First-principles data

## CH2CHCHC_ads on iridium (211)
rev-vdW-DF2 results
nearest-neighbour C_ads–Ir_surf distance: 2.00 angstrom
r_max(C–C), adsorbate-internal bonds: 1.46 angstrom
longest intra-adsorbate C-H bond length: 1.10 angstrom